formula & symmetry & system & functional & remark & result \\
\hline
LaHfBiO$_{6}$ & P312 & - & hybrid DFT (HSE06) & - & electron effective mass m* 0.58 m_e \\
SrCoPdO$_{6}$ & P312 & - & DFT-PBEsol & - & N(E) within ~0.4 eV of E$_{F}$ 0.623 states/eV per atom; spin polarisation of the electronic states near the Fermi level -42.80 %; maximum local spin moment 1.173 μ_B \\
MgAg$_{2}$TeSe$_{4}$ & Imma & - & hybrid DFT (HSE06) & - & N(E) within ~0.4 eV of E$_{F}$ 0.135 states/eV per atom \\
Sr$_{4}$Ir$_{4}$Ga$_{2}$SnGe & I4mm & - & DFT-PBEsol & - & N(E) within ~0.4 eV of E$_{F}$ 0.490 states/eV per atom \\
ferric iodide & C2/m & - & hybrid DFT (HSE06) & - & magnetic moment 1.2 μB per atom \\
antimony(III) sulfide & - & two-dimensional structure, uniaxial strain of +1.6% parallel to the shortest primitive vector & DFT-PBEsol & - & calculated direct gap E$_{g}$,dir 1.135 eV \\
chromium diarsenide & Pa$\bar{3}$ & - & OFR2 & - & formation energy 0.0 eV atom⁻¹ \\
Au$_{7}$AgPdSn$_{3}$ & Imm2 & - & DFT (r2SCAN) & - & theoretical density 14.51 g cm⁻³; mean distance to the closest neighbouring atom 2.923 Å; cell parameter a 4.233 Å; unit-cell parameter b 4.255 Å; cell length c 24.77 Å; average nearest-neighbor distance at the 12-coordinate Pd site 2.940 Å \\
LaFeSi & P4/nmm & - & hybrid DFT (HSE06) & - & N(E) within ~0.2 eV of E$_{F}$ 0.760 states/eV per atom \\
calcium acetylide & I4/mmm & (001) in-plane biaxial strain of +1.5% & DFT-PBEsol & - & relative change in the (001) interplanar spacing -0.207 % \\
Ni$_{2}$PdSn$_{4}$ & R$\bar{3}$m & - & PET-OMat-S (machine-learned potential) & - & compression modulus 96 GPa \\
WMo$_{2}$Se$_{6}$ & P$\bar{6}$m2 & (0001) in-plane biaxial strain of -1.5% & PET-OMAD-S+D3(BJ) (machine-learned potential) & - & energy relative to the unstrained structure 6.562 meV/atom; mean biaxial stress (tension positive) -3.696 GPa \\
ErCu2As2 & P-3m1 & - & hybrid DFT (HSE06) & - & magnetic moment 0.6 μB per atom \\
La$_{2}$Bi$_{2}$In$_{2}$O & I4/mmm & - & DFT-PBEsol & - & formation energy -0.7 eV atom⁻¹ \\
Mn2RuAuSb2 & P-4m2 & - & DFT (r2SCAN) & - & N(E) within ~0.2 eV of E$_{F}$ 0.533 states/eV per atom; spin polarisation of the electronic states near the Fermi level 18.46 %; maximum local spin moment 4.057 μ_B \\
barium zinc tungstate & Fm$\bar{3}$m & - & DFT (r2SCAN) & doubtful & directional harmonic mean hole mass ⟨1/m$_{h}$*⟩⁻¹ 0.864 m_e \\